DFT results

| Crystal | Symmetry | Case | Theory | Result |
|---|---|---|---|---|
| SnVS$_{3}$Se | P3m1, trigonal | - | optB88-vdW | near-Fermi-level density of states (DOS, window half-width ≈ 0.2 eV) 0.533 states/eV per atom; spin polarization around the Fermi energy -44.48 %; maximum spin magnetic moment on a single atom 0.672 μ_B |
| Nb2Pd3 | Immm | -1.5% uniaxial strain along [010] | r2SCAN | near-Fermi-level density of states (DOS, window half-width ≈ 0.2 eV) 0.683 states/eV per atom; E$_{strained}$ − E$_{unstrained}$ 1.663 meV atom⁻¹; applied uniaxial stress (σ > 0 for tension) -2.409 GPa |
| TiMo$_{3}$C$_{2}$N$_{2}$ | I4/mmm, tetragonal | - | r2SCAN | near-Fermi-level density of states (DOS, window half-width ≈ 0.2 eV) 0.585 states/eV per atom |
| Pb$_{4}$SiGe$_{3}$ | P3m1, trigonal | biaxially strained by -0.75% in the (10$\bar{1}$0) plane | AM05 | near-Fermi-level density of states (DOS, window half-width ≈ 0.2 eV) 0.161 states/eV per atom; E$_{strained}$ − E$_{unstrained}$ 1.033 meV atom⁻¹; mean biaxial stress (tension positive) -0.626 GPa |
| Mg4CuGa | I422 | -3% biaxial strain in the (100) plane | r2SCAN | near-Fermi-level density of states (DOS, window half-width ≈ 0.2 eV) 0.344 states/eV per atom; mean biaxial stress (tension positive) -1.916 GPa |
| TiNiSi | P6$_{3}$mc, hexagonal | - | PBEsol | near-Fermi-level density of states (DOS, window half-width ≈ 0.2 eV) 0.321 states/eV per atom; G$_{H}$ 106.0 GPa; Young's modulus (Voigt–Reuss–Hill average) 264.6 GPa; single-crystal elastic constant C11 342.3 GPa; single-crystal elastic constant C12 129.2 GPa; single-crystal elastic constant C13 102.7 GPa |
| V$_{2}$Al$_{3}$ | P4/m, tetragonal | lattice fixed to that of Ti$_{2}$Al$_{3}$ | LDA | near-Fermi-level density of states (DOS, window half-width ≈ 0.2 eV) 0.778 states/eV per atom |
| Mg3Au2Ag | P4/mmm | - | HSE06 | near-Fermi-level density of states (DOS, window half-width ≈ 0.2 eV) 0.251 states/eV per atom |